r²SCAN+rVV10 with the gap of HSE06, with independent particles predicts that Sr3PbTe4 (Pm-3m, cubic) has an Im(ñ) of the film at 248 nm of 1.53 and a n_film(248 nm) of 2.46.